| Crystal | System | Functional | Remark | Stored energy of the relaxed damage [eV] |
|---|---|---|---|---|
| silica | PKA on the O sublattice, low-quartz structure, supercell of 180 atoms at 0 K, struck atom bound to 2 Si and launched with 15.7 eV along [0.1 0.09 -0.19 1], 54° from the vector to a bonded atom, Si at forward distance 1.0 Å and lateral offset 1.3 Å, one simulation | PBEsol on r²SCAN geometries | not checked against measurements | 7.57 |